Simulation summary

[HSE06] pyrite-type GeN2 (Pa-3), Cl substituting for N, 12.5% Cl: unit-cell parameter a = 4.869 Å, average distance from the dopant site to its nearest neighbor = 2.220 Å, change in average atomic volume = 14.33 %
[r2SCAN] Fe2Si3Ge5As3P5 (P1) (remark: doubtful): me* = 0.40 m₀
[HSE06] Ag₃PSe₄ (Pmn2₁, No. 31), Bi dopant on a Se site (Bi_Se) (site 1 of 3), 1-in-16 replacement (remark: doubtful: this method may have relaxed the cell to another structure than the given one): substitutional energy = 1.53 eV
[r2SCAN] Y₃Zn₄Ga₄ (C2/m, No. 12), neutral O interstitial defect (Oᵢ), 33-atom supercell: largest displacement magnitude among host-lattice atoms = 0.285 Å
[PBEsol] Al (I4/mmm, No. 139), substitutional vanadium, 1-in-36 replacement: near-Fermi-level density of states (DOS, window half-width ≈ 0.4 eV) = 0.433 states/eV per atom
[PET-MAD-S 1.6 (machine-learned potential)] Rh₃Pt₇ (C2/m, No. 12): Hill-averaged shear modulus GH = 69.85 GPa, isotropic Young's modulus in the Voigt–Reuss–Hill (VRH) scheme = 189.9 GPa, Poisson's ratio (Voigt–Reuss–Hill average) = 0.359, vL (polycrystal) = 4.124 km/s, S-wave velocity of the polycrystalline material = 1.934 km/s, Debye temperature ΘD from the average sound velocity = 263.5 K
[r2SCAN] Pt₇Cu₅ (010) surface (C2/m, No. 12), slab thickness = 8.1 Å: near-Fermi-level density of states (DOS, window half-width ≈ 0.2 eV) = 1.107 states/eV per atom
[HISS+SOC] V2Se (P4/nmm), sheet, 3 layers: WF = 4.15 eV
[HSE06] epsilon-TiO, Na dopant on a Ti site (Na_Ti) (6-fold site), 1-in-18 replacement: near-Fermi-level density of states (DOS, window half-width ≈ 0.4 eV) = 0.162 states/eV per atom
[PET-OMat-S (machine-learned potential)] NiFe₂Se₄ (C2/m, No. 12): cell volume per atom = 16.6 Å^3/atom
[r2SCAN] La₂Pd₄AgSi₃ (P4̄m2, No. 115), Cu dopant on a Pd site (Cu_Pd) (site 2 of 3), 1-in-16 replacement: near-Fermi-level density of states (DOS, window half-width ≈ 0.4 eV) = 0.519 states/eV per atom
[r²SCAN+rVV10] chalcopyrite AgAlTe₂, Mo dopant on an Al site (Mo_Al), 1-in-8 replacement: net μ_spin per cell = 1 Bohr magnetons, largest local spin magnetic moment μ_spin = 0.789 Bohr magnetons
[r2SCAN] BaSiO₃ (001) surface (P2₁2₁2₁, No. 19), slab thickness = 12.4 Å: conduction band minimum below the vacuum level = 0.55 eV
[r²SCAN+SOC] CuGeAsS (R3m), (11-20) surface, 5.7 Å film: near-Fermi-level density of states (DOS, window half-width ≈ 0.2 eV) = 0.354 states/eV per atom
[r2SCAN] Co₄Pd (P3̄m1, No. 164): magnetic moment = 1.53 μ_B/atom
[rev-vdW-DF2] SnTeS4, neutral Te vacancy in a sheet, 36-atom cell: calculated widest band gap in the vicinity of the Fermi level = 0.669 eV, calculated energy gap between occupied and unoccupied states = 0.034 eV